| Compound | Symmetry | Method | Remark | Result |
|---|---|---|---|---|
| La3N2S | P-3m1 | r²SCAN | - | C_abs/V of a small sphere in water (400–700 nm) 5.2 μm²/μm³; C_abs/V of a small sphere in water (700–1350 nm) 24 μm²/μm³ |
| sodium lithium iridium hydride Na2LiIrH6 | P-3m1 | r2SCAN shifted to the HSE06 gap with spin–orbit coupling | - | ordinary refractive index at 589 nm 1.78; real part of the refractive index for E ∥ c at 589 nm 1.82 |
| calcium uranium plutonium phosphide Ca2UPuP4 | P2/m | r²SCAN | - | E_form -1.40 eV/atom |
| sodium uranium zirconium selenide Na2UZr2Se6 | C2/m | r2SCAN+rVV10 | - | abs(m_spin) on U (SOC) 2.24 μB; abs(m_spin) on Zr (SOC) 0.27 μB |
| copper germanide Cu2Ge | I4/mmm | r²SCAN | - | unsigned quadrupole coupling constant (QCC) of Ge 46.8 MHz; highest NQR transition frequency for Ge 7.81 MHz |
| MgMnGa4Se8 | P-4 | r2SCAN+rVV10 | - | conduction-band density-of-states effective mass 0.36 mₑ; Nc at 300 K 5.4e+18 cm^-3; energy offset of the next same-spin conduction band 0.17 eV; effective mass of a hole (m*h) 2.8 mₑ; m*_DOS,h 4.7 mₑ; valence band effective density of states Nv at 300 K 2.6e+20 cm^-3 |
| palladium fluoride PdF2 | P3121 | r2SCAN shifted to the HSE06 gap | - | long-wavelength index of refraction 1.94; high-frequency dielectric constant ε∞ 3.75; refractive index at 589 nm 2.06; optical birefringence (λ → ∞) 0.223; 589 nm birefringence 0.261; Vd 7.8 |
| silver lead neptunium chloride Ag2PbNpCl8 | P-1 | r2SCAN+rVV10 | - | E_form -1.46 eV/atom |
| barium protactinium scandium arsenide Ba2PaScAs4 | P2/m | r2SCAN+rVV10 | - | E_form -1.40 eV/atom |
| Rh2Cm5O12 | C2/m | r²SCAN | - | total magnetization 32 μB per formula unit; magnetisation μ0M 1.41 T; DOS spin polarization at EF 100 % |
| N-melilite (Y2Si3O3N4) | - | r²SCAN | - | E_form -2.34 eV/atom |
| C4H7CdIN2OS2 | P21/c | r2SCAN+rVV10 | - | occupation n_4d per Cd atom 10; VBM-referenced center of mass of the occupied Cd 4d partial DOS -7.46 eV; occupation n_2p per C atom 2.5; VBM-referenced center of mass of the occupied C 2p partial DOS -4.97 eV; occupation n_2p per O atom 4.3; VBM-referenced center of mass of the occupied O 2p partial DOS -5.22 eV |
| molybdenum iron germanide Mo2Fe3Ge | R-3m | r²SCAN | - | (ρλ)_max (worst transport axis) 16.6 ×10⁻¹⁶ Ω m²; current spin polarization 17 % |
| BPSe4 | I222 | r2SCAN+rVV10 shifted to the HSE06 gap | - | refractive index for 589 nm light polarised parallel to the a-axis 2.99; refractive index n along [010] at λ = 589 nm 2.42; real part of the refractive index for E ∥ c at 589 nm 2.44 |
| intermetallic La8Rh5Ag | I-4 | r²SCAN | - | occupation n_5d per La atom 2.1; centroid of the occupied La 5d PDOS (EF = 0) -2.06 eV; occupation n_4f per La atom 0.2; centroid of the occupied La 4f PDOS (EF = 0) -1.99 eV; occupation n_4d per Rh atom 8.4; centroid of the occupied Rh 4d PDOS (EF = 0) -2.46 eV |
| Y4NiTe2Se | P2/m | r2SCAN+rVV10 | - | interband ε2 averaged over 800–2500 nm 16 |
| PbAlOsO6 | P312 | r²SCAN | - | hole effective mass in the ab plane 1.9 mₑ; c-axis hole effective mass 2.4 mₑ |
| intermetallic ScCo2Ga3 | Cmcm | r²SCAN | - | incompressibility 115 GPa |
| intermetallic HfZrZn2 | P4/mmm | r²SCAN | - | ε″ (interband, 3 eV) 14; ε″ (interband, 5 eV) 7.1 |
| palladium fluoride PdF3 | R-3c | r²SCAN | - | logarithmic volume derivative of the magnetic moment -0.02; bulk modulus −V(∂P/∂V) 35.9 GPa |
| intermetallic Mg2Pd3Ga2 | C2/m | r²SCAN | - | ε″ (interband, 0.5 eV) 40; ε″ (interband, 0.75 eV) 29; ε″ (interband, 1 eV) 43; ε″ (interband, 1.25 eV) 31; ε″ (interband, 1.5 eV) 23; ε″ (interband, 2 eV) 12 |
| cesium thallium molybdenum chloride CsTlMoCl6 | P312 | r2SCAN+U+rVV10 | - | electron effective mass in the ab plane 3.8 mₑ |
| barium cobalt ruthenium oxide Ba2CoRuO6 | C2/m | r2SCAN+U | - | hole effective mass along the b axis 2.5 mₑ; c-axis hole effective mass 12 mₑ |
| intermetallic Ti3CoRh2 | P4/mmm | r²SCAN | metallic, and in good metals electrons carry most of the heat | bulk-to-shear modulus ratio 3.77; vl 5.72 km/s; shear sound velocity 2.53 km/s; average elastic wave velocity vm 2.86 km/s; Debye temp. 350 K; κ_min 1.0 W m⁻¹ K⁻¹ |
| Sc2Ru5SiB2 | P4/mbm | r²SCAN | - | electric field gradient (EFG) Vzz at boron nuclei -0.06 ×10²¹ V/m²; asymmetry parameter η of the B EFG tensor 0.21; unsigned quadrupole coupling constant (QCC) of B 0.055 MHz; highest NQR transition frequency for B 0.028 MHz |
| Mg3ZnGa3 | C2/m | r²SCAN | - | stiffness coefficient c11 107 GPa; stiffness coefficient c12 27.1 GPa; stiffness coefficient c13 56.6 GPa; stiffness coefficient c22 93.9 GPa; stiffness coefficient c23 49.1 GPa; stiffness coefficient c33 65.5 GPa |
| cesium manganese fluoride Cs3MnF6 | I4/mmm | r2SCAN+U | - | electron effective mass in the ab plane 2.4 mₑ |
| sodium lithium titanium fluoride Na3Li3Ti2F12 | P-1 | r2SCAN+U | - | magnetisation μ0M 0.098 T |
| strontium gold oxide Sr4Au2O | I4/mmm | r²SCAN | - | DOS at EF with SOC 0.36 per eV per atom |
| intermetallic YFeAl | Imma | r²SCAN | - | electric field gradient (EFG) Vzz at yttrium nuclei -2.53 ×10²¹ V/m²; asymmetry parameter η of the Y EFG tensor 0.72; electric field gradient (EFG) Vzz at iron nuclei 3.32 ×10²¹ V/m²; asymmetry parameter η of the Fe EFG tensor 0.82; electric field gradient (EFG) Vzz at aluminum nuclei 1.41 ×10²¹ V/m²; asymmetry parameter η of the Al EFG tensor 0.02 |
| BaAgAs | I41md | r2SCAN+rVV10 | - | occupation n_4p per As atom 4.6; VBM-referenced center of mass of the occupied As 4p partial DOS -1.91 eV |
| intermetallic Fe4Pt5Ga | P4/mmm | r²SCAN | - | ⟨q_Bader⟩(Fe) 0.78 e; ⟨q_Bader⟩(Pt) -0.79 e; ⟨q_Bader⟩(Ga) 0.82 e |